amorphous In-Ga-Zn-O (In:Ga:Zn = 1:4:1), O atom (bonded to 1 In and 2 Ga; to 2 In and 2 Ga without the defect; 2.19 Å from the defect) at an O vacancy (charge +2; the missing O was bonded to 2 Ga and 1 Zn; nearest metals Ga at 2.0 Å, Ga at 2.3 Å, Ga at 2.6 Å, Zn at 2.7 Å and In at 3.4 Å) by HSE06 on r2SCAN geometries (remark: such values missed their lab check; a learned potential made the glass; includes a lasting rearrangement of the glass) -> quadrupole coupling C_Q of ¹⁷O 6.03 MHz
intergranular diffusion of Ni along the Σ5 (310)[001] symmetrical tilt boundary in fcc Rh by RPBE (remark: the same calculation in r2SCAN missed its lab check; may depend on the cell's width) -> migration barrier of the Ni interstitial or interstitialcy (along [1-30]) 0.98 eV
wurtzite-type Zn0.67Mg0.33O containing Zr at 2.08% of cation sites and charge-balancing cation vacancies at 2.08% of cation sites, zero pressure, single Zn30Mg16ZrO48 SQS realization, uniform (no nucleation or domain walls) switching through the layered hexagonal structure by r2SCAN+rVV10 -> mean travel of the anions relative to the cations 1.046 Å, effective charge of an anion over its travel -2.00 e
subsurface S interstitial in Si-terminated h-MoSi2(10-11), S areal density 1.4 nm⁻², energetically preferred site between 2.15 and 4.3 Å deep by BEEF-vdW on rescaled rev-vdW-DF2 geometries (remark: the same calculation in rev-vdW-DF2 missed its lab check on pure metals; metastable, as a structure with a displaced host atom lies over 1 eV lower) -> absorption energy (S taken from gaseous H2S minus H2, negative if exothermic) 5.95 eV, energy relative to S on the surface 7.41 eV
C_O-H complex near the amorphous Al2O3/bixbyite In2O3(001) interface, located in bixbyite-type In2O3 at a distance of 6.2 Å from interface 1 by HSE (remark: one site in one model) -> net spin moment (charge state -1) 0.00 μB
wurtzite AlN [P63mc], B on Al's site next to S on N's site, charge +1, Cs symmetry, atom: the defect's B, with 3 N and 1 S as neighbours by HSE06 at r2SCAN's lattice -> single-atom (Einstein) wavenumber (stiffest axis, with all other atoms held) 709 cm-1
W_6 on OH-covered monoclinic HfO2(-111) (terminal OH: 2.3 nm⁻², bridging OH: 2.3 nm⁻²) by r2SCAN+rVV10 (remark: a lower structure may have been missed; this method missed its lab check; reactions weren't searched for, so a lower one may exist) -> energy of a form that breaks surface bonds, relative to the lowest intact form -1.48 eV
the transition state of the gas-phase protolysis IrCl3 + HN(CH3)2 → Ir(N(CH3)2)Cl2 + HCl, singlet path by ωB97X-D3(BJ) -> magnitude of the imaginary frequency 180 cm-1, total Hirshfeld charge on the first reactant's atoms -0.11 e
cobalt disilicide (CoSi2) [Fm-3m], Co-site K by PBEsol on r2SCAN geometries (remark: not checked against measurements) -> solution energy (against bulk K and bulk Co) 6.87 eV
initially bare Cu(111), then modified (added O: 6.1 per nm²), recoil ejection of Cu from the surface, kick along the outward normal to the Cu atom, which has 9 Cu-Cu and 1 Cu-O bonds to the surface and lies 1.13 Å below the highest atom, 0.66 nm² cell at 0 K by r2SCAN molecular dynamics (remark: this method missed its lab check on differences between elements' cohesive energies; it probably has to squeeze past another atom) -> threshold recoil energy 6.96 eV, ratio of the threshold recoil energy to the frozen-atom removal energy 1.35
β-Si3N4(0001) with 6.0 NH2 and 6.0 NH per nm², C atom (in a molecule with no bond to the surface; bonded to N and 2 C; C-N 1.35 Å, C-C 1.39 to 1.41 Å) of intact adsorbed benzotriazole, coverage 0.67 per nm² by r2SCAN ΔSCF on r2SCAN+rVV10 geometries (remark: not checked against measurements) -> core-level C 1s binding-energy shift (relative to C bonded to N and 2 C in gaseous benzotriazole, 1.36, 1.39 and 1.41 Å from its heavy neighbours) -1.77 eV, initial-state part of the C 1s shift (relative to C bonded to N and 2 C in gaseous benzotriazole, 1.36, 1.39 and 1.41 Å from its heavy neighbours) -0.87 eV, final-state (screening) part of the C 1s shift (relative to C bonded to N and 2 C in gaseous benzotriazole, 1.36, 1.39 and 1.41 Å from its heavy neighbours) -0.90 eV
fluorinated (-111)-oriented slab of monoclinic ZrO2 with 18.0 × 10¹⁴ fluorine atoms per cm², reaction Zr(C2H5)* + 3 F* → Zr vacancy + ZrF3(C2H5)(g) at a top Zr atom (originally bonded to 6 F; already out on the surface, 6.4 Å from its lattice site), restructured surface, 1.33 nm² supercell by RPBE//r2SCAN+rVV10 (remark: not checked against measurements; includes a rearrangement of the surface; the surface has many rebuilt forms, and lower ones may exist; the surface is metastable, as it has a lower form) -> desorption energy of the etch product -1.15 eV
adsorbate-free Ir (111) facet, C atom (bonded to 3 H and C; one of 4 alike) of intact adsorbed SiH2(NEt2)2, at a coverage of 0.63/nm² by r2SCAN+rVV10 (remark: at best metastable, as a reacted form is lower) -> bond length C-H 1.09 Å, bond length C-C 1.52 Å, height above the adsorbate-free surface's top heavy atom 3.6 Å
GaN(1-100) with an overlayer of SiO2, N atom (bonded to 1 Si at 1.78 Å and 3 Ga at 1.89 to 1.99 Å; 1.9 Å from the defect's centre; 0.9 Å into the GaN from the interface) at a Ga dangling bond (backed by three N) (charge +1; 1.0 Å into the GaN from the interface) in a stack by r2SCAN ΔSCF on HSE06 geometries (remark: atoms' shifts narrowly missed their lab check; one small model of the interface) -> core-level N 1s binding-energy shift (relative to the mean line inside the GaN without the defect) 1.07 eV
gaseous Pt(CO)3(PMe3), name: tricarbonyl(trimethylphosphine)platinum by ωB97M-V//ωB97X-D3(BJ) -> Pt 5d share of the orbital emptied by vertical ionization 30 %, P 3p share of the orbital emptied by vertical ionization 24 %, C 2p share of the orbital emptied by vertical ionization 18 %, O 2p share of the orbital emptied by vertical ionization 10 %, P 3s share of the orbital emptied by vertical ionization 6 %, C 2s share of the orbital emptied by vertical ionization 4 %
single Co interstitial in low-density amorphous SiO2, defect charge +1, EF at mid-gap, mean over cells (lowest-energy site in each) by HSE06 on r2SCAN geometries (remark: not checked against measurements; the glass is a bond-switching model) -> solution energy (against a free Co atom) -1.73 eV
bixbyite In2O3 [Ia-3], interstitial N, net spin 1 μB at charge +4 and 0 μB at charge +3, in a metastable form at charge +3 by r²SCAN (remark: the same atoms are lower as another defect; the carrier changes its orbital on the way; one charge would lose its carrier to a band; the host also self-traps holes; such barriers missed their lab check, and real ones can be far lower) -> classical capture barrier from the configuration-coordinate curves (hole capture at charge +3) 0.61 eV
adsorbate-free W (110) facet, C atom (bonded to 3 H and Ga) of intact adsorbed GaMe3, at a coverage of 0.88/nm² by PBEsol ΔSCF on r2SCAN+rVV10 geometries (remark: not checked against measurements; at best metastable, as a reacted form is lower) -> core-level C 1s binding-energy shift (relative to C bonded to 3 H and Ga in gaseous GaMe3, after adding the adsorbate-free surface's work function) -1.34 eV
hydroxylated anatase TiO2(001) surface (4.7 terminal OH/nm²), surface O atom (bonded to H, and to C of the adsorbate; accepting an H bond from O, donating an H bond to O; 1.3 Å above the adsorbate-free surface's top heavy atom) beside reacted MeCHO (turned into C2H5O2 (with OH from the slab, on Ti)), at a coverage of 0.78/nm² by r2SCAN on r2SCAN+rVV10 geometries (remark: the real surface's full reconstruction is left out; other products may be lower) -> Bader charge of O (ground state) -1.20 e, Bader charge of O (with the core hole, counting its charge) -0.92 e
bare NiAl(110), ordered monolayer of the phosphonic acid C6H7O3P (R-PO(OH)2 → RPO3H* + ½ H2, R = phenyl), 3.46 molecules per nm², 2 per cell by optB88-vdW on rev-vdW-DF2 geometries (remark: not checked against measurements) -> reaction energy per molecule (from the uncoated surface and the gas, negative if favourable) -2.88 eV
tantalum disilicide (TaSi2) [P6_222], free-standing 0.22 nm thick (0001) film, 1-atom-thick layer by RPBE on rescaled r2SCAN geometries (remark: not checked against measurements; the relaxation wasn't fully converged) -> excess energy over the bulk crystal (0 K) 1.839 eV/atom, excess energy per nominal surface area (0 K) 2.19 J/m²
indium gallium oxide (amorphous, 1 In per 5 Ga), Ga atom (bonded to 4 O; 2.85 Å from the defect) at interstitial H (charge -1; as H on metal; nearest metals Ga at 1.5 Å, Ga at 2.7 Å, Ga at 2.8 Å, Ga at 2.9 Å and Ga at 3.1 Å) by HSE06 on r2SCAN geometries (remark: such values missed their lab check; a learned potential made the glass; usually not the lowest form at this charge) -> quadrupole coupling C_Q of ⁷¹Ga 23.3 MHz
β-Ga2O3 (C2/m) with Pb on 4.17% of the Ga sites (1.6×10²¹ cm⁻³), periodic array of neutral dopants, site beside 6 O, at the undoped r2SCAN lattice, site symmetry m by r²SCAN (remark: not checked against measurements; another form is close in energy, and other methods may prefer it) -> mean nearest-neighbor distance of Pb 2.257 Å, shortest nearest-neighbor distance of Pb 2.176 Å, longest nearest-neighbor distance of Pb 2.340 Å, displacement of Pb from the lattice site 0.21 Å, magnetic moment per dopant 0.93 μB, mean nearest-neighbor distance of the replaced atom in the undoped host 1.998 Å
wurtzite gallium nitride [P6_3mc], complex formed by Ga-site Be and a vacancy on the Ga sublattice, charge -1, spin 3/2, about C1 symmetry, nucleus: Ga with 4 N at 1.92 to 1.95 Å, 5.23 Å from the atom with the most spin by HSE -> quadrupole coupling eQVzz/h of ⁶⁹Ga 9.74 MHz, field-gradient asymmetry η 0.77, net spin on the atom (in its Voronoi cell) -0.005 electrons, net s spin on the atom (in its PAW sphere) -0.006 electrons, net p spin on the atom (in its PAW sphere) -0.011 electrons, net d spin on the atom (in its PAW sphere) 0.009 electrons
amorphous SiO2 on amorphous InGaZnO4 (model 2), O atom (bonded to 1 H at 0.97 Å, 1 Zn at 1.94 Å and 1 In at 2.15 Å; bonded to the added H; 1.8 Å into the amorphous InGaZnO4 from the interface) at Cu on Ga's site with added H (charge -1; 3.7 Å into the amorphous InGaZnO4 from the interface) in a stack by HSE (remark: one small model of the interface; includes a wider rearrangement of the stack; a lower structure may be missing) -> intrinsic-atomic-orbital (IAO) charge of O (ground state) -0.90 e
single indium adatom at an A-type step, with its square microfacet, on Re(0001) by r2SCAN+rVV10 (remark: this method missed its lab check on barriers) -> hopping barrier on the upper terrace 0.077 eV, hopping barrier along the step's foot 0.336 eV, barrier for descending the step by a hop, from its upper edge 0.175 eV, Ehrlich-Schwoebel barrier by a hop (descent saddle less terrace saddle) 0.208 eV, barrier for descending the step by exchange, from its upper edge 0.683 eV, Ehrlich-Schwoebel barrier by exchange (descent saddle less terrace saddle) 0.715 eV
zinc-blende gallium arsenide [F-43m], Ga-site Zr, charge state q = 0, spin S = 1/2, defect density 1×10²⁰ cm⁻³ by r2SCAN + T-matrix and Boltzmann transport (remark: this method missed its lab check; leaves out scattering by the defect's spin or reorientation) -> lattice thermal conductivity at 300 K (free paths limited by boundaries to 20 nm) 5.43 W/(m K), lattice thermal conductivity at 300 K (free paths limited by boundaries to 100 nm) 9.69 W/(m K), lattice thermal conductivity at 300 K (free paths limited by boundaries to 1000 nm) 13.5 W/(m K)
the reaction BHF2* → BHF* + F* on Pt(111) by optB88-vdW//rev-vdW-DF2 (remark: the same calculation in rev-vdW-DF2 missed its lab check; only an estimate, as no saddle converged; further bonds break past the saddle; the top lies below the separated reactants or products) -> activation barrier from the adsorbed reactant 0.77 eV, energy of the transition state relative to the gas-phase reactant 0.63 eV
Zr at the Rh/TaN coincidence phase boundary, (111) plane of Rh against the Ta-terminated (0001) plane of WC-type TaN, 1.00 nm² of interface per solute atom, surface cell ratio 16:13, relative rotation 13.9°, residual TaN strain 1.5% / 1.5% by GGA-PBEsol (remark: not checked against measurements; an idealized interface, with no sites tried inside the TaN) -> segregation energy from a substitutional site in bulk Rh (negative if bound) (most stable site) 0.01 eV
1L-ZrS2 on polar 1L-CuGaP2Se6, cells: √3×√3 on 1×1, rotation: 30°, strained to fit: polar layer, its dipole: away from ZrS2, its contact side: without Cu by rev-vdW-DF2 (remark: not checked against measurements; sensitive to the choice of valence shells) -> interlayer binding energy 19.12 meV/Å², interlayer spacing between the facing atomic planes 3.040 Å
gas-phase reaction Rh(C2H5C5H4)(CO)2 + PH3 → Rh(PH2)(CO)2 + C2H5C5H5, EtCpH: 1-ethylcyclopentadiene by transition-state theory with Eckart tunneling on ωB97M-V//ωB97X-D3(BJ) (remark: this method missed its lab check on rates) -> log10 of the rate constant in cm³ molecule⁻¹ s⁻¹ (100 °C, high-pressure limit) -28.6, log10 of the rate constant in cm³ molecule⁻¹ s⁻¹ (200 °C, high-pressure limit) -25.5, log10 of the rate constant in cm³ molecule⁻¹ s⁻¹ (300 °C, high-pressure limit) -23.4, log10 of the rate constant in cm³ molecule⁻¹ s⁻¹ (400 °C, high-pressure limit) -22.0
AlHf [Cmcm], complex formed by interstitial C and a vacancy on the Al sublattice, in a hole beside the vacant site by GGA-PBEsol (remark: not checked against measurements; a lower pair with a displaced host atom isn't counted) -> formation energy relative to that of C's most stable site (extreme Hf-rich limit, where a native defect costs no energy) 1.51 eV, formation energy relative to that of C's most stable site (extreme Al-rich limit, where a native defect costs no energy) 2.67 eV, formation energy relative to that of C's most stable site (chemical potentials midway between their two extremes) 2.09 eV